DFT results

1. WVSe2Te2 (P3m1): DFT (PBE) magnetization M 0.15 μB/atom
2. CoLi8O6 (P63cm), -1% uniaxial strain along [0001]: DFT (PBE) max. atomic spin moment m_s 0.707 μ_B
3. Cd3ZnS3Se (R3m): DFT (PBEsol) (remark: doubtful) average electronic part of the relative permittivity 6.955, mean long-wavelength refractive index 2.637
4. LiCuH2 (P4/mmm): optB88-vdW (remark: doubtful: it includes the strain energy of another functional's geometry) formation energy from the elements -0.12 eV/atom
5. PtVS4 (P2/m): DFT-LDA (remark: doubtful: it includes the strain energy of another functional's geometry) formation energy from the elements -0.65 eV/atom
6. CuAu-ordered AlGaAs2 (P-4m2): HSE06@PBE theoretical direct band gap 1.577 eV
7. CoBaSO (Cmcm), +2% biaxial strain in the (100) plane: DFT (PBE) maximum distance from Ba to its first-shell neighbors 3.318 Å, relative change in the (100) interplanar spacing -1.250 %
8. Cu6CrTa (P21/m): DFT (PBE) average volume per atom 13.2 Å^3/atom
9. titanium orthosilicate (TiSiO4) (P2): MACE-MPA-0 (machine-learned potential) lowest ω_opt(Γ) (< 0 if imaginary) 40.49 1/cm
10. Ta3W2Ru5 (P2/m), at 12 GPa: DFT (PBE) electronic density of states near the Fermi level (within about 0.2 eV) 0.606 states/eV per atom
11. ZrTiSr2O6 (P4/mmm), at 4 GPa: DFT (PBEsol) average volume per atom 12.6 Å^3/atom
12. ScSb3Se2Te4 (R3m): PET-OMat-S+D3(BJ) (machine-learned potential) formation energy from the elements -0.43 eV/atom
13. ZrSnSe4 (I-4): MACE-MPA-0 (machine-learned potential) (remark: doubtful: it relaxed to a cell whose proportions differ from the given one's by over 8%) lowest ω_opt(Γ) (< 0 if imaginary) 28.94 1/cm
14. Si2CGe (Cm), -3.6% biaxial strain in the (010) plane, other dimensions held: PET-OMat-S (machine-learned potential) strain-induced change in total energy 40.68 meV atom⁻¹, average of the two in-plane principal stresses (tension taken as positive) -12.75 GPa
15. CuCoGe2 (Pmn21), +1% biaxial strain in the (100) plane: DFT (PBEsol) average volume per atom 13.6 Å^3/atom
16. NiPdGeSi (Pmn21): PET-OMat-S (machine-learned potential) average volume per atom 14.4 Å^3/atom